Computed values

At the HSE06 ΔSCF on r2SCAN geometries level, an O atom (neighbours Ga at 1.81 Å (which has 4 O), Zn at 1.97 Å (4 O), In at 2.08 Å (6 O)) in amorphous form of InGaZnO₄ (defect-free, quenched sample 6) (remark: not checked against measurements; a learned potential made the glass) shows an E_B(O 1s) − ⟨E_B(O 1s, defect-free film)⟩ of -0.15 eV.